Calculated properties

optB88-vdW//rev-vdW-DF2 gives the reaction Ti(CH3CH(CH2)CH3)CpCl2* → TiCpCl2* + CH3CH(CH2)CH3* on Al-terminated Al3Ti(110) (remark: this method puts whole depositions too far uphill) a reaction energy (each species adsorbed separately) of -0.81 eV.
RPBE//rev-vdW-DF2 predicts that the reaction Mo((CH3)3CN)2(N(CH3)2)* → Mo((CH3)3CN)2* + N(CH3)2* on Mo(111) (remark: this method puts whole depositions too far uphill) has a reaction energy (each species adsorbed separately) of -0.65 eV.
rev-vdW-DF2//r2SCAN+rVV10 predicts that the reaction O-H* + MoO2Cl2 → O-MoO2Cl* + HCl on hydroxylated monoclinic HfO2(-111), with 2.3 terminal OH and 2.3 bridging OH per nm² (1.31 nm² cell) (remark: not checked against measurements) has a reaction energy (from the separated reactants to the adsorbed products) of -1.90 eV, a reaction energy (from the separated reactants to the separated products) of -1.46 eV and a desorption energy of the gaseous product of 0.44 eV.
HSE06-D3(BJ)//r2SCAN+rVV10 predicts that the reaction Ge-H* + HfCl4 → Ge-HfCl3* + HCl on Si0.5Ge0.5(100)-(2×1), with one H on each dimer atom (1.22 nm² cell) (remark: not checked against measurements; one random arrangement of the alloy) has a reaction energy (from the separated reactants to the adsorbed products) of 0.46 eV, a reaction energy (from the separated reactants to the separated products) of 0.88 eV and a desorption energy of the gaseous product of 0.41 eV.
optB88-vdW//r2SCAN+rVV10 gives the reaction HfCpCl3 → HfCl3* + C5H5* (HfCpCl3 = trichloro(cyclopentadienyl)hafnium) on bare Cu(111) (0.88 nm² cell) (remark: not checked against measurements) a reaction energy (from the separated reactants to the adsorbed products) of -0.63 eV.
optB88-vdW//rev-vdW-DF2 predicts that CHCHCCH* → CHCCH* + CH* on the Si-terminated (10-11) surface of hexagonal MoSi2 (remark: not checked against measurements) has a reaction energy (each species adsorbed separately) of 0.12 eV.
optB88-vdW//rev-vdW-DF2 predicts that the reaction cyclo[C(CCH)CCHCHCHCH]* → cyclo[CCCHCHCHCH]* + CHC* on Ru(10-15) (remark: not checked against measurements) has a reaction energy (each species adsorbed separately) of -0.08 eV.
rev-vdW-DF2 gives the reaction CH2CCCHCHCHCO* → CH2CCCHCHCH* + CO* on Rh(211) (remark: not checked against measurements) a reaction energy (each species adsorbed separately) of -0.74 eV.